LaTi4(PO4)6 (P1)
functional: r2SCAN+U
total magnetic moment per atom: 0.03 μB/atom

MgRuGa (Cmcm)
functional: r2SCAN
closest Ru–Ga contact distance: 2.47 angstrom
closest Mg–Ru contact distance: 2.69 angstrom

Li3Mn2Br8 (C2/m)
functional: r2SCAN+U+rVV10
magnetization: 0.31 T
Fermi-level spin polarization: 100 %

Ca5Zn4Ge (P4/mmm)
functional: r2SCAN
interband ε_2 at 3 eV: 6.1
interband ε_2 at 5 eV: 4.1

Sr3InO (C2/m)
functional: r2SCAN+rVV10
partial DOS of Sr 4d states at E_F per eV and Sr atom: 0.38
partial DOS of In 5s states at E_F per eV and In atom: 0.030
partial DOS of In 5p states at E_F per eV and In atom: 0.62
partial DOS of O 2p states at E_F per eV and O atom: 0.034

V5W5Mo2 (C2/m)
functional: r2SCAN
average QTAIM charge of V: 0.70 e
average QTAIM charge of W: -0.60 e
average QTAIM charge of Mo: -0.25 e

Y2Pd5Au (I4/mmm)
functional: r2SCAN
electric field gradient V_zz at Y: -0.57 ×10²¹ V/m²
Y quadrupolar asymmetry parameter η_Q: 0.25

Sc2OsGa (P4/mmm)
functional: r2SCAN
optical reflectivity R at 450 nm: 50 %
optical reflectivity R at 550 nm: 55 %
optical reflectivity R at 633 nm: 57 %
optical reflectivity R at 650 nm: 57 %